## Rb2PaNp3O12 (P1)
DFT-r2SCAN results
net magnetic moment μ: 0.11 μ_B/atom

## MgAg3Au2 (Cmmm)
DFT-r2SCAN results
plasma frequency ω_p: 7.63 eV
root-mean-square Fermi velocity: 12.1 ×10⁵ m/s
ρλ: 10.5 ×10⁻¹⁶ Ω m²
lowest free-carrier plasma energy: 7.32 eV
maximum Drude plasma frequency: 7.93 eV
ρ × λ (best axis): 9.97 ×10⁻¹⁶ Ω m²

## Ba2AgZn6Al (C2/m)
DFT-r2SCAN results
ε_1 at 633 nm: -13
Im(ε) at 633 nm: 17

## Sr(HF2)F (P21/c)
DFT-r2SCAN results
ΔE_f: -3.19 eV per atom

## AgCu6VMo5O24 (P1)
DFT-HSE06 results
calculated band-gap energy: 2.42 eV

## GeO (Pbcm)
r²SCAN+rVV10 shifted to the HSE06 gap results
photon energy at which the direct absorption coefficient reaches 1 μm⁻¹: 3.64 eV
calculated optical absorption onset relative to E_g: 0.55 eV
photon energy at which the direct absorption coefficient reaches 10 μm⁻¹: 4.05 eV
direct optical absorption coefficient α at λ = 589 nm: 0.00 per μm
limiting efficiency of a 0.5-micrometre-thick solar cell based on the direct absorption spectrum: 0.6 %

## TaNi2Te2Se (P21/m)
r²SCAN+rVV10 results
interband ε_2 at 0.5 eV: 27
interband ε_2 at 0.75 eV: 13
interband ε_2 at 1 eV: 7.9
interband ε_2 at 1.25 eV: 7.8
interband ε_2 at 1.5 eV: 10
interband ε_2 at 2 eV: 13

## Ag2NiCr3Se8 (R-3m)
DFT-r2SCAN results
Fermi-level DOS projected onto Ag 4d orbitals (per eV per Ag atom): 0.17
Fermi-level DOS projected onto Ni 3d orbitals (per eV per Ni atom): 0.18
Fermi-level DOS projected onto Cr 3d orbitals (per eV per Cr atom): 0.18
Fermi-level DOS projected onto Se 4p orbitals (per eV per Se atom): 0.40

## Rh3Al16 (Ccce)
DFT-r2SCAN results
bulk elastic modulus: 110 GPa

## CsTl2TiBr6 (C2/m)
r²SCAN+U+rVV10 results
electron DOS mass m_de: 7.8 m_e
electron effective density of states (Nc) at 300 K: 5.4e+20 cm⁻³
splitting between the lowest CB and the next like-spin CB: 0.00 eV
hole mass: 6.0 m_e
hole density-of-states effective mass: 7.1 m_e
hole effective density of states (Nv) at 300 K: 4.7e+20 cm⁻³

## Sb3Te2 (R-3m)
r²SCAN+rVV10 results
average volume per atom: 31.2 A^3/atom

## TaFe4B2 (Cmmm)
DFT-r2SCAN results
DOS at E_F with SOC: 0.36 per eV per atom
spin-orbit-corrected cohesive energy E_coh: 5.75 eV per atom

## CuAl2Cr3Se8 (R3m)
DFT-r2SCAN results
bulk elastic modulus: 79 GPa

## AgBiSF2 (Cmcm)
DFT-r2SCAN results
hole eff. mass (c direction): 1.0 m_e
a-axis hole mass m_h,a: 1.2 m_e

## Mg4Rh7Sb6 (Im-3m)
DFT-r2SCAN results
R(450 nm): 51 %
R(550 nm): 55 %
R(633 nm): 55 %
R(650 nm): 55 %

## Bi2SbAs3 (Pmmn)
DFT-HSE06 results
calculated band-gap energy (incl. SOC): 0.00 eV